compound & symmetry & case & functional & remark & result & experiment \\
\hline
ThSiSe & I4/mmm, No. 139 & neutral selenium-on-silicon antisite defect (Se_Si), 30-atom supercell & DFT-r2SCAN & doubtful & electronic DOS in a window of about ±0.4 eV centered on the Fermi energy 0.188 states/eV per atom & - \\
ZrPtS3Te & P3m1 & As substituting for S (site 3 of 3), 8.33% As & rVV10 & - & electronic DOS in a window of about ±0.4 eV centered on the Fermi energy 0.368 states/eV per atom & - \\
Hf4C2AsS & P-6m2, No. 187 & bismuth-on-arsenic substitution (Bi_As), on 1 of 4 sublattice sites & DFT-PBEsol & - & electronic DOS in a window of about ±0.4 eV centered on the Fermi energy 0.330 states/eV per atom & - \\
Cu7Ge & Fm-3m, No. 225 & bismuth-on-germanium substitution (Bi_Ge), on 1 of 4 sublattice sites & LDA (VWN) & doubtful & electronic DOS in a window of about ±0.4 eV centered on the Fermi energy 0.324 states/eV per atom & - \\
Ti3Ta2Nb2N7 & Cm, No. 8 & - & r2SCAN+D3(BJ)-ATM & - & electronic DOS in a window of about ±0.4 eV centered on the Fermi energy 0.486 states/eV per atom & - \\
La2Zn6Ge3 & P-62m, No. 189 & indium-on-zinc substitution (In_Zn) (7-fold site), on 1 of 18 sublattice sites & DFT (LDA) & - & electronic DOS in a window of about ±0.4 eV centered on the Fermi energy 0.227 states/eV per atom & - \\
In5GaTe4Se2 & P3m1, No. 156 & - & DFT-HSE06 & - & electronic DOS in a window of about ±0.4 eV centered on the Fermi energy 0.374 states/eV per atom & - \\
L12 Fe3Al & - & - & DFT (LDA) & - & electronic DOS in a window of about ±0.4 eV centered on the Fermi energy 0.988 states/eV per atom; spin polarization P close to the Fermi level -19.55 %; maximum local spin moment 2.000 μB & Fe3Al (D03, Fm-3m): ordered moment = 1.46 μB (for Fe, Fe1 site) \\
CoCu2Al4 & C2/m, No. 12 & - & DFT-HSE06 & - & electronic DOS in a window of about ±0.4 eV centered on the Fermi energy 0.315 states/eV per atom & - \\
Pt7NiSi8 & Pm & Ga substituting for Pt (site 7 of 7), 1 in 14 & DFT-PBEsol & - & electronic DOS in a window of about ±0.4 eV centered on the Fermi energy 0.315 states/eV per atom & - \\
ZrMnRh2 & P4/mmm, No. 123 & neutral zirconium vacancy (V_Zr), 32-atom supercell & DFT-r2SCAN & not the ground state & electronic DOS in a window of about ±0.4 eV centered on the Fermi energy 0.361 states/eV per atom; spin polarization P close to the Fermi level 3.40 %; total spin moment per cell 38.6 μB; maximum local spin moment 4.192 μB & - \\
L12 FePd3 & - & - & MS-B86bl & - & electronic DOS in a window of about ±0.4 eV centered on the Fermi energy 0.819 states/eV per atom; spin polarization P close to the Fermi level -40.91 %; maximum local spin moment 3.417 μB & ordered moment = 3.1 μB (ordered, for Fe) \\
Ti3Ir2Zn3 & P-62m, No. 189 & neutral zinc self-interstitial (Zn_i), 24-atom supercell & rev-vdW-DF2 & - & electronic DOS in a window of about ±0.4 eV centered on the Fermi energy 0.578 states/eV per atom & - \\
Fe2CoNi5 & Pbam, No. 55 & neutral nickel vacancy (V_Ni) (site 3 of 3), 32-atom supercell & SOGGA & - & electronic DOS in a window of about ±0.4 eV centered on the Fermi energy 0.854 states/eV per atom; spin polarization P close to the Fermi level -53.25 %; total spin moment per cell 40.74 μB; maximum local spin moment 2.852 μB & - \\
Zr2Co3Si4 & P2_1/c, No. 14 & tantalum-on-zirconium substitution (Ta_Zr), on 1 of 8 sublattice sites & SOGGA & - & electronic DOS in a window of about ±0.4 eV centered on the Fermi energy 0.542 states/eV per atom & - \\
MgZn2-type CaCd2 & - & - & DFT-r2SCAN & - & electronic DOS in a window of about ±0.4 eV centered on the Fermi energy 0.458 states/eV per atom & - \\